Relaxed structures from a DFT study of Si on Ga's site at the Ga core of the 30° Shockley partial in GaP (F-43m)

They can include metastable forms and reference structures, such as a clean host or a free molecule. Learned potentials proposed many of the starting structures, and made any amorphous part.

The defect in the dipole's cell (Ga287P288Si, net moment 1 μB), relaxed in r2SCAN:
576
Lattice="20.6184 -18.908 0.9328 19.5518 18.908 -0.8187 0 0 15.4207" pbc="T T T"
P 12.015 9.042 -0.349
Ga 27.623 9.835 -0.274
P 16.532 5.895 -0.18
Ga 25.436 6.679 -0.199
P 18.74 9.034 -0.158
P 25.412 9.033 -0.199
Ga 14.259 9.82 -0.227
Ga 20.968 9.818 -0.15
P 14.287 12.19 -0.201
Ga 23.281 3.535 -0.098
P 23.221 5.891 -0.147
Ga 18.762 6.675 -0.148
P 20.973 12.178 -0.114
Ga 16.531 12.967 -0.125
Ga 23.196 12.965 -0.139
P 23.22 15.323 -0.064
Ga 14.604 0.387 0.036
P 16.592 15.33 -0.041
Ga 18.835 16.132 -0.012
P 12.443 -0.436 0.096
Ga 25.832 -2.746 0.224
Ga 12.481 -2.798 0.264
P 30.411 -3.452 0.382
Ga 10.319 -6.042 0.452
Ga 30.406 -5.848 0.478
P 10.334 -3.731 0.456
P 8.074 -6.736 0.577
Ga 5.878 -2.779 0.701
Ga 32.66 -2.72 0.834
P 5.933 -0.407 0.865
Ga 3.779 0.415 0.943
P 39.626 -0.407 1.071
Ga 37.433 0.402 1.124
P 4.062 2.769 1.163
Ga 6.337 3.531 1.232
P 32.804 -0.326 1.277
P 6.387 5.899 1.322
Ga 33.181 3.589 1.451
P 33.191 5.936 1.481
Ga 8.642 6.656 1.495
P 10.981 2.69 1.618
P 30.945 2.831 1.629
Ga 28.756 6.731 1.608
P 28.747 9.073 1.632
Ga 10.895 9.852 1.554
P 9.189 -0.601 1.677
Ga 13.207 3.521 1.724
P 13.16 5.888 1.652
P 26.556 5.908 1.722
Ga 15.397 6.674 1.733
P 15.385 9.039 1.713
Ga 24.301 9.817 1.738
P 17.723 2.747 1.832
P 24.401 2.75 1.834
Ga 19.943 3.531 1.843
Ga 26.601 3.552 1.771
P 19.883 5.89 1.788
Ga 22.105 6.675 1.781
P 22.08 9.032 1.774
Ga 17.621 9.819 1.768
P 17.638 12.182 1.804
P 24.298 12.172 1.771
Ga 19.87 12.97 1.824
P 28.961 -0.344 1.88
Ga 24.535 0.393 1.929
P 19.919 15.331 1.907
Ga 22.149 16.133 1.89
P 15.658 -0.402 2.009
P 22.328 -0.403 1.966
Ga 11.287 0.356 1.974
Ga 17.862 0.39 1.975
P 18.012 -16.139 2.125
Ga 20.24 -15.341 2.094
P 20.236 -3.545 2.101
Ga 15.775 -2.759 2.122
Ga 22.458 -2.76 2.105
P 20.3 -12.98 2.167
Ga 15.863 -12.19 2.223
Ga 22.534 -12.194 2.178
P 15.866 -9.834 2.244
P 22.556 -9.83 2.203
Ga 18.089 -9.047 2.202
Ga 24.793 -9.048 2.246
P 18.068 -6.689 2.183
P 24.789 -6.679 2.218
Ga 20.292 -5.904 2.169
P 13.572 -3.561 2.206
P 26.992 -3.511 2.197
Si 30.949 0.647 2.233
Ga 13.614 -5.918 2.255
Ga 27.028 -5.887 2.287
Ga 9.191 -2.869 2.326
Ga 29.234 -2.713 2.255
P 29.28 -9.867 2.388
Ga 11.422 -9.074 2.368
P 11.41 -6.731 2.393
P 31.534 -6.67 2.439
Ga 6.963 -5.953 2.52
Ga 33.786 -5.914 2.646
P 6.977 -3.606 2.578
P 33.837 -3.543 2.731
Ga 7.248 0.369 2.712
Ga 36.108 -2.781 2.826
P 2.724 -0.406 2.87
Ga 0.531 0.403 2.923
P 36.325 -0.418 3.028
Ga 34.152 0.385 3.156
P 7.497 2.708 3.152
P 34.26 2.764 3.341
Ga 32.1 6.725 3.428
Ga 9.778 3.44 3.474
P 9.774 5.835 3.453
P 29.861 6.014 3.533
P 12.016 9.042 3.508
Ga 29.862 3.698 3.564
Ga 12.012 6.659 3.555
Ga 14.257 9.827 3.628
Ga 27.634 9.837 3.579
P 14.352 2.738 3.692
P 27.71 2.769 3.697
Ga 16.583 3.528 3.74
P 16.527 5.89 3.676
P 23.227 5.894 3.707
Ga 18.758 6.673 3.709
Ga 25.441 6.689 3.656
P 18.741 9.034 3.697
P 25.417 9.043 3.655
Ga 20.969 9.821 3.705
P 14.278 12.199 3.656
P 20.981 12.182 3.74
Ga 16.523 12.97 3.734
Ga 23.207 12.973 3.715
Ga 27.802 0.398 3.831
P 21.072 2.745 3.78
Ga 23.282 3.536 3.757
P 16.575 15.333 3.825
P 23.255 15.335 3.789
Ga 18.818 16.131 3.847
P 19.004 -0.401 3.9
P 25.619 -0.403 3.889
Ga 14.488 0.383 3.91
Ga 21.208 0.389 3.883
P 21.333 -16.137 4.016
Ga 23.577 -15.344 4.029
P 16.902 -3.549 4.048
Ga 19.113 -2.758 4.019
P 12.262 -0.418 3.998
Ga 16.921 -15.339 4.072
P 16.966 -12.98 4.136
P 23.643 -12.981 4.109
Ga 19.191 -12.191 4.102
P 19.203 -9.831 4.127
Ga 21.432 -9.047 4.126
P 21.416 -6.687 4.105
Ga 16.954 -5.905 4.111
Ga 23.647 -5.907 4.13
P 23.593 -3.547 4.055
Ga 12.441 -2.771 4.124
Ga 25.82 -2.755 4.092
Ga 25.889 -12.205 4.172
P 25.918 -9.834 4.187
Ga 14.761 -9.049 4.182
P 14.74 -6.697 4.169
P 28.174 -6.667 4.24
P 30.45 -3.454 4.246
P 12.548 -9.845 4.267
Ga 28.162 -9.051 4.29
Ga 10.274 -5.908 4.314
Ga 30.416 -5.849 4.333
P 10.232 -3.533 4.323
P 8.069 -6.721 4.431
Ga 5.934 -2.784 4.551
Ga 32.737 -2.748 4.671
P 6.141 -0.418 4.672
Ga 31.017 0.629 4.741
Ga 3.916 0.393 4.773
P 39.572 -0.407 4.939
Ga 37.375 0.4 5.008
P 4.085 2.759 5.011
P 33.05 -0.418 5.071
Ga 6.35 3.524 5.073
P 6.394 5.896 5.168
Ga 33.194 3.623 5.284
P 33.211 5.963 5.336
Ga 8.645 6.655 5.345
P 30.994 2.872 5.417
Ga 10.894 9.854 5.41
P 10.945 2.673 5.488
P 13.151 5.874 5.511
Ga 28.754 6.736 5.491
P 28.746 9.076 5.495
Ga 13.188 3.501 5.587
Ga 26.591 3.556 5.619
P 19.885 5.89 5.642
P 26.553 5.911 5.578
Ga 15.39 6.668 5.588
Ga 22.106 6.674 5.635
P 15.382 9.035 5.566
P 22.079 9.031 5.629
Ga 17.62 9.816 5.622
Ga 24.299 9.814 5.594
P 24.293 12.167 5.631
P 29.07 -0.345 5.708
P 17.727 2.747 5.684
P 24.393 2.749 5.691
Ga 19.947 3.531 5.697
P 17.639 12.179 5.656
Ga 19.872 12.97 5.676
Ga 22.153 16.137 5.734
P 15.675 -0.405 5.82
P 22.31 -0.405 5.832
Ga 17.875 0.391 5.804
Ga 24.51 0.392 5.808
P 19.923 15.331 5.754
P 17.999 -16.141 5.987
Ga 20.23 -15.342 5.954
P 20.294 -12.98 6.024
Ga 22.528 -12.192 6.035
P 18.069 -6.684 6.043
Ga 20.292 -5.902 6.026
P 13.575 -3.566 6.035
P 20.233 -3.544 5.961
P 26.998 -3.518 6.049
Ga 15.777 -2.762 5.964
Ga 22.454 -2.761 5.963
Ga 11.138 0.344 5.96
Ga 15.875 -12.174 6.079
P 15.873 -9.821 6.103
P 22.553 -9.829 6.058
Ga 18.094 -9.041 6.06
Ga 24.791 -9.049 6.103
P 24.788 -6.681 6.073
Ga 13.618 -5.921 6.098
Ga 27.027 -5.889 6.142
Ga 29.236 -2.69 6.089
P 29.281 -9.868 6.242
Ga 11.423 -9.077 6.198
P 11.412 -6.734 6.195
P 31.532 -6.67 6.299
Ga 6.958 -5.963 6.384
Ga 9.165 -2.868 6.354
Ga 33.782 -5.915 6.516
P 6.957 -3.62 6.464
P 33.828 -3.548 6.617
Ga 36.089 -2.767 6.696
P 2.748 -0.401 6.674
Ga 0.551 0.403 6.74
Ga 7.095 0.391 6.701
P 36.253 -0.401 6.926
P 9.177 -0.592 6.993
P 7.462 2.729 7.022
Ga 34.05 0.431 7.057
P 34.235 2.791 7.198
Ga 9.759 3.45 7.339
P 9.767 5.84 7.311
Ga 32.092 6.73 7.283
Ga 29.886 3.59 7.387
P 29.878 5.946 7.382
Ga 12.008 6.66 7.41
P 12.015 9.042 7.363
Ga 27.624 9.834 7.437
P 14.369 2.738 7.546
P 27.705 2.776 7.537
P 16.532 5.896 7.531
Ga 25.437 6.68 7.515
P 25.413 9.034 7.512
Ga 14.259 9.82 7.484
P 14.285 12.189 7.512
Ga 27.879 0.428 7.614
P 21.068 2.743 7.638
Ga 16.591 3.537 7.592
Ga 23.28 3.534 7.616
P 23.222 5.891 7.564
Ga 18.762 6.675 7.564
P 18.739 9.035 7.553
Ga 20.967 9.819 7.561
P 20.972 12.178 7.597
Ga 16.528 12.969 7.585
Ga 23.195 12.966 7.572
P 23.219 15.324 7.647
P 25.671 -0.394 7.72
Ga 14.605 0.387 7.747
Ga 21.185 0.385 7.745
P 16.589 15.331 7.672
Ga 18.832 16.133 7.699
P 12.444 -0.436 7.807
P 18.975 -0.4 7.761
P 21.339 -16.139 7.865
Ga 16.907 -15.34 7.932
Ga 23.584 -15.347 7.875
P 16.888 -3.544 7.905
P 23.598 -3.543 7.908
Ga 19.102 -2.757 7.875
Ga 25.826 -2.748 7.938
P 16.964 -12.979 7.993
P 23.645 -12.984 7.957
Ga 19.189 -12.192 7.96
Ga 25.892 -12.214 8.023
P 19.205 -9.831 7.983
P 25.918 -9.841 8.041
Ga 14.752 -9.045 8.039
Ga 21.433 -9.047 7.983
P 14.728 -6.69 8.027
P 21.419 -6.686 7.96
Ga 16.945 -5.902 7.968
Ga 23.649 -5.905 7.984
Ga 12.481 -2.798 7.975
P 12.532 -9.828 8.123
Ga 28.16 -9.055 8.144
P 28.169 -6.673 8.096
P 30.427 -3.451 8.098
Ga 10.319 -6.042 8.162
Ga 30.407 -5.842 8.189
P 10.335 -3.731 8.166
P 8.074 -6.736 8.286
Ga 5.877 -2.779 8.412
Ga 32.694 -2.705 8.539
P 5.931 -0.407 8.576
Ga 3.776 0.414 8.655
P 39.624 -0.407 8.78
Ga 37.427 0.398 8.835
P 32.868 -0.358 8.943
P 4.061 2.768 8.875
Ga 6.336 3.53 8.943
P 6.386 5.899 9.033
Ga 33.164 3.61 9.157
P 33.204 5.955 9.19
Ga 8.641 6.655 9.205
P 10.981 2.69 9.329
P 30.954 2.885 9.317
Ga 28.759 6.73 9.32
P 28.748 9.073 9.342
Ga 10.893 9.854 9.265
P 9.189 -0.601 9.389
Ga 13.207 3.522 9.435
P 13.16 5.888 9.363
P 26.56 5.904 9.432
Ga 15.397 6.675 9.444
P 15.384 9.041 9.426
Ga 24.302 9.817 9.449
P 17.724 2.747 9.543
P 24.404 2.748 9.544
Ga 26.609 3.545 9.485
P 19.884 5.889 9.499
Ga 22.107 6.674 9.492
P 22.081 9.032 9.484
Ga 17.62 9.821 9.479
P 17.636 12.184 9.516
P 24.299 12.172 9.482
Ga 19.868 12.971 9.535
P 28.89 -0.392 9.581
Ga 24.535 0.39 9.639
Ga 19.944 3.531 9.554
P 19.916 15.332 9.619
Ga 22.146 16.133 9.602
P 15.66 -0.401 9.72
P 22.327 -0.404 9.675
Ga 11.286 0.356 9.684
Ga 17.866 0.39 9.686
P 18.008 -16.142 9.836
Ga 20.235 -15.344 9.805
P 20.235 -3.544 9.811
Ga 15.776 -2.759 9.833
Ga 22.456 -2.761 9.814
P 20.297 -12.983 9.878
Ga 15.868 -12.178 9.934
Ga 22.531 -12.199 9.889
P 22.551 -9.836 9.913
Ga 18.092 -9.042 9.912
P 18.07 -6.685 9.893
P 24.779 -6.692 9.928
Ga 20.292 -5.902 9.879
P 13.573 -3.56 9.916
P 26.973 -3.538 9.905
Ga 29.201 -2.713 9.944
Ga 30.939 0.627 9.941
P 15.871 -9.825 9.955
Ga 24.788 -9.056 9.957
Ga 13.615 -5.917 9.966
Ga 27.014 -5.902 9.996
Ga 9.191 -2.869 10.037
P 29.279 -9.868 10.098
Ga 11.423 -9.073 10.079
P 11.41 -6.729 10.104
P 31.533 -6.669 10.151
Ga 6.964 -5.956 10.231
P 6.978 -3.608 10.289
Ga 33.784 -5.915 10.361
P 33.837 -3.55 10.448
Ga 7.247 0.369 10.424
Ga 36.103 -2.779 10.541
P 2.718 -0.406 10.582
Ga 0.523 0.402 10.636
P 36.33 -0.42 10.747
Ga 34.145 0.365 10.842
P 7.497 2.708 10.863
P 34.248 2.754 11.04
Ga 32.099 6.728 11.135
Ga 9.777 3.441 11.184
P 9.774 5.835 11.164
P 29.861 6.019 11.25
P 12.015 9.043 11.219
Ga 29.881 3.699 11.252
Ga 12.011 6.66 11.266
Ga 14.256 9.828 11.342
Ga 27.638 9.832 11.292
P 14.352 2.738 11.403
P 27.726 2.759 11.402
P 16.528 5.889 11.386
P 23.231 5.892 11.417
Ga 18.759 6.672 11.419
Ga 25.446 6.687 11.365
P 18.741 9.034 11.407
P 25.419 9.041 11.366
Ga 20.969 9.82 11.415
P 14.276 12.2 11.372
Ga 16.521 12.971 11.446
Ga 23.207 12.973 11.426
Ga 27.796 0.378 11.52
P 21.075 2.745 11.491
Ga 16.584 3.528 11.45
Ga 23.286 3.533 11.467
P 20.981 12.182 11.45
P 16.572 15.334 11.539
P 23.254 15.335 11.499
P 19.008 -0.401 11.612
P 25.606 -0.406 11.606
Ga 14.489 0.383 11.62
Ga 21.214 0.388 11.596
Ga 18.814 16.131 11.561
P 21.329 -16.139 11.728
Ga 23.574 -15.345 11.74
Ga 19.114 -2.758 11.73
P 12.263 -0.419 11.708
Ga 16.905 -15.346 11.78
P 16.964 -12.983 11.845
P 23.641 -12.982 11.819
Ga 19.188 -12.194 11.813
P 19.202 -9.833 11.837
Ga 21.43 -9.05 11.837
P 21.413 -6.689 11.816
Ga 16.955 -5.904 11.822
Ga 23.643 -5.91 11.84
P 23.587 -3.551 11.765
P 16.903 -3.548 11.759
Ga 12.441 -2.772 11.835
Ga 25.813 -2.757 11.796
Ga 25.887 -12.206 11.883
P 25.916 -9.836 11.898
Ga 14.762 -9.046 11.893
P 14.741 -6.694 11.88
P 28.171 -6.671 11.949
P 30.438 -3.448 11.944
P 12.549 -9.842 11.978
Ga 28.16 -9.052 12
Ga 10.275 -5.909 12.025
Ga 30.41 -5.839 12.04
P 10.233 -3.534 12.034
P 8.071 -6.725 12.143
Ga 5.935 -2.784 12.261
Ga 32.725 -2.74 12.378
P 6.14 -0.418 12.382
Ga 31.003 0.622 12.418
Ga 3.915 0.393 12.483
P 39.566 -0.407 12.658
Ga 37.366 0.398 12.725
P 4.085 2.759 12.721
P 33.044 -0.416 12.785
Ga 6.35 3.525 12.783
P 6.394 5.896 12.879
Ga 33.184 3.616 12.983
P 33.211 5.958 13.043
P 30.991 2.863 13.126
Ga 8.645 6.656 13.056
Ga 10.893 9.857 13.12
P 10.945 2.673 13.198
P 13.151 5.874 13.221
Ga 28.759 6.727 13.206
P 28.748 9.07 13.212
Ga 13.188 3.501 13.297
Ga 26.599 3.552 13.311
P 26.556 5.909 13.289
Ga 15.391 6.667 13.298
Ga 22.107 6.673 13.343
P 15.383 9.034 13.277
P 22.08 9.03 13.338
Ga 17.62 9.816 13.332
Ga 24.3 9.813 13.304
P 24.294 12.167 13.34
P 29.063 -0.344 13.422
P 17.728 2.747 13.395
P 24.399 2.748 13.402
Ga 19.947 3.531 13.407
P 19.885 5.889 13.352
P 17.64 12.178 13.366
Ga 19.873 12.969 13.386
Ga 22.154 16.137 13.444
P 15.676 -0.406 13.53
Ga 17.876 0.39 13.515
Ga 24.517 0.391 13.525
P 19.925 15.331 13.464
P 22.315 -0.404 13.551
P 17.993 -16.142 13.696
Ga 20.225 -15.343 13.665
P 20.292 -12.982 13.734
Ga 22.527 -12.193 13.746
Ga 20.292 -5.903 13.737
P 13.576 -3.567 13.746
P 20.234 -3.544 13.673
Ga 15.778 -2.763 13.675
Ga 22.455 -2.761 13.675
Ga 11.139 0.344 13.671
Ga 15.874 -12.175 13.786
P 15.873 -9.823 13.813
P 22.551 -9.83 13.768
Ga 24.79 -9.05 13.813
Ga 18.093 -9.041 13.77
P 18.069 -6.685 13.754
P 24.786 -6.684 13.783
Ga 13.618 -5.922 13.809
Ga 27.023 -5.891 13.848
P 26.991 -3.522 13.755
Ga 29.222 -2.681 13.783
Ga 11.423 -9.079 13.909
P 11.412 -6.736 13.907
P 29.281 -9.867 13.952
P 31.53 -6.665 14.007
Ga 6.958 -5.964 14.093
Ga 9.165 -2.868 14.064
Ga 33.778 -5.907 14.23
P 6.957 -3.621 14.174
P 33.817 -3.533 14.333
Ga 36.084 -2.767 14.41
P 2.749 -0.401 14.386
Ga 7.095 0.391 14.41
Ga 0.553 0.403 14.452
P 9.177 -0.593 14.703
P 36.238 -0.401 14.657
Ga 34.031 0.437 14.749
P 7.463 2.729 14.732
P 34.23 2.789 14.903
Ga 9.76 3.45 15.049
P 9.767 5.84 15.021
Ga 32.094 6.724 14.988
Ga 29.888 3.57 15.074
P 29.884 5.928 15.108
Ga 12.008 6.66 15.12
P 27.702 2.783 15.248
Ga 27.894 0.441 15.303
P 14.369 2.737 15.255
P 21.069 2.743 15.348
Ga 16.591 3.536 15.302
P 25.691 -0.391 15.446
P 18.974 -0.401 15.473
Ga 21.184 0.385 15.457
P 21.34 -16.139 15.574
Ga 16.908 -15.341 15.642
Ga 23.584 -15.346 15.585
P 16.888 -3.545 15.616
P 23.603 -3.54 15.62
Ga 19.102 -2.758 15.586
P 16.961 -12.981 15.702
P 23.645 -12.983 15.668
Ga 19.188 -12.193 15.671
Ga 25.893 -12.213 15.733
P 19.205 -9.832 15.693
Ga 14.751 -9.049 15.749
Ga 21.434 -9.047 15.693
P 14.727 -6.693 15.738
P 21.42 -6.685 15.671
Ga 16.945 -5.903 15.679
Ga 23.652 -5.902 15.695
P 12.532 -9.834 15.835
P 25.918 -9.84 15.751
P 28.168 -6.671 15.805
Ga 28.16 -9.054 15.855
